Simulation summary

C7H5NO5Pb (P21/c) | r2SCAN+rVV10 | average electron effective mass: 3.00 mₑ
K3UV2Se6 (C2/m, no. 12) | r2SCAN+rVV10 | average electron effective mass: 5.50 mₑ
Ni2CoV3(PO4)6 (P1) | r2SCAN+U | average electron effective mass: 32.00 mₑ
C4H6N3NaO6 (P21/c) | r2SCAN+rVV10 | average electron effective mass: 7.20 mₑ
Rb3Tl3SrBr8 (R-3m, no. 166) | r2SCAN+rVV10 | average electron effective mass: 0.57 mₑ
FePaF6 (Immm, no. 71) | r2SCAN+U | average electron effective mass: 6.90 mₑ
C6H4CdNO5P (P21/c, no. 14) | r2SCAN+rVV10 | average electron effective mass: 6.80 mₑ
C16H12I2 (R-3m) | r2SCAN+rVV10 | average electron effective mass: 1.40 mₑ
Cs2PtBrCl5 (I4mm) | r2SCAN+rVV10 | average electron effective mass: 0.80 mₑ
Ba5GaRh2O11 (Pnma) | DFT (r2SCAN) | average electron effective mass: 11.00 mₑ
RuAsSe (P21/c, no. 14) | DFT (r2SCAN) | average electron effective mass: 1.60 mₑ
Pu(NO2)3 (R3m, no. 160) | DFT (r2SCAN) | average electron effective mass: 15.00 mₑ